| Compound | Symmetry | System | Method | Remark | Conduction-band effective mass [m_0] |
|---|---|---|---|---|---|
| orthorhombic Cd3GeS3Te | Amm2 | -4.5% biaxial strain parallel to (001), zero out-of-plane strain | r2SCAN | - | 0.35 |
| hexagonal OsO2F4 | P6_1 | - | HSE06+D3(BJ) | - | 4.53 |
| PbI2 | - | atomically thin sheet, -0.5% equibiaxial in-plane strain | r2SCAN | - | 0.28 |
| cubic Rb2SiH6 | Fm-3m | -3% biaxial strain parallel to (111), zero out-of-plane strain | PBEsol | - | 0.42 |
| orthorhombic C2Cl4N3P | Cmcm | -2% uniaxial deformation along [001] | LDA | doubtful | 5.34 |
| SbCl5 | P21/c | at 1 GPa | r2SCAN+D4 | - | 0.99 |
| orthorhombic Zr2N2Te | Immm | - | SOGGA11 | doubtful | 0.34 |
| zincblende BeTe | - | (111) in-plane biaxial strain of -0.8% | LDA | - | 0.35 |
| CaPdO3 | P63/mmc | - | PBEsol | - | 0.87 |
| Sr2HfTiO6 | I4/m | +3% shear strain between [001] and [110] | HSE06 | - | 0.70 |
| triclinic ZnInGaSe3Te | P1 | ordered P1 structure with 67% unlike-atom pairs | PBEsol | - | 0.12 |
| Pb5SSe4 | I4/m | - | mTASK | - | 0.18 |
| tetragonal CdPb4Se5 | I4/mmm | +2% biaxial strain parallel to (110), zero out-of-plane strain | r2SCAN | - | 0.24 |
| tetragonal Li2BaAsP | I4mm | - | r2SCAN | - | 0.41 |
| BiAsSe3 | R3m | - | rVV10 | doubtful: the gap is so narrow that the bands may be inverted | 0.42 |
| monoclinic C8H2Cl4O4 | C2/m | - | vdW-DF2 | doubtful | 2.39 |
| InSc3O6 | Cm | - | PBEsol | - | 0.62 |
| monoclinic ordered GaP0.6As0.4 | C2 | (010) in-plane biaxial strain of -3% | PBEsol | - | 0.30 |
| orthorhombic LiCuZnHfS4 | P222 | +2% uniaxial deformation along [010] | HLE16 | - | 0.76 |
| triclinic C16H22Br6F2N2Pb | P-1 | - | HSE06+D3 | doubtful: two programs disagree under rVV10 | 2.45 |
| rhombohedral Ca4N2BrI | R-3m | - | r2SCAN+rVV10 | - | 0.54 |
| rhombohedral Ag2SnWO6 | R3 | - | PBEsol | - | 0.48 |
| Sn2SeTe | Pmn21 | +2.4% uniaxial strain along [100] | r2SCAN | - | 0.22 |
| rhombohedral CH6BF4N3 | R3m | - | r2SCAN+D3(BJ) | - | 2.31 |
| monoclinic ordered Al2Te1.5Se1.5 | Cm | - | PBEsol | doubtful | 0.38 |
| tetragonal CaCdMo2O8 | I-4 | fixed SrCaMo2O8 cell | PBEsol | - | 1.00 |
| hexagonal LaYO3 | P-6m2 | - | r2SCAN | - | 0.55 |
| trigonal RbCuGeF6 | P312 | - | r2SCAN | - | 0.65 |
| rhombohedral ZnAg2Mn2O6 | R-3 | - | r2SCAN | - | 1.66 |
| ZrO2 | Pca21 | +3% biaxial strain in the (010) plane, other dimensions held | MS1 | doubtful | 1.65 |
| tetragonal LaSbO4 | I4_1/a | - | HSE06 | - | 0.46 |
| trigonal ScAgSe2 | P-3m1 | (10-10) in-plane biaxial strain of +0.75% | mBEEF | - | 0.58 |